Simulation summary

Compound	Space group	Case	Functional	Remark	Result
Ti5Co6Ta	Cmmm	-	DFT-PBEsol	-	volume 13 Å³ per atom
Al4InAsPSb3	Cm	-	DFT-PBEsol	-	volume 27 Å³ per atom
Be4CsAs3	P4/mmm	+3% uniaxial strain along [001], other dimensions held	GLLB-SC	-	computed band gap 1.2 eV
CS2 (carbon disulfide)	P4_2/mnm	at 2 GPa	B3LYP	-	computed band gap 3.4 eV
UCo2In	Fm-3m	-	MS0	doubtful	density of states within about 0.2 eV of the Fermi level 1.277 states/eV per atom; mean Fermi velocity 1.914 10⁵ m/s; spin polarisation near the Fermi level -58.55 %; largest spin moment on one atom 1.851 μB
GdRbSeS	P2/m	-	DFT-r2SCAN	-	bulk modulus 41 GPa
Fe3Co5	Cmmm	-	DFT-HSE06	-	computed band gap 0.0 eV
Na2GeSSe2	Cmc2_1	-	vdW-DF	doubtful: it includes the strain energy of another functional's geometry	energy of formation -0.9 eV per atom
Sc2MgGe2	P4/mbm	-	PET-MAD-S 1.6 (machine-learned potential)	without LO-TO splitting	top optical phonon 294 cm⁻¹
LiAg2PSe4	I-4	-	DFT-r2SCAN	-	hole mass (harmonic mean over directions) 0.887 m_e
FeMnSi4	P4/mmm	-	MACE-MPA-0 (machine-learned potential)	-	energy of formation -0.4 eV per atom
Co4MnGe6	I-42m	-	GAM	-	energy of formation -0.1 eV per atom